DFT results

With r2SCAN+rVV10, we obtain for hexagonal K$_{3}$Sb a bulk elastic modulus of 14 GPa.